Computed values

We ran HSE on Li5MgSbTe2 (Imm2) and found that its calculated least direct gap is 2.36 eV and its calculated band gap with spin-orbit coupling is 2.19 eV.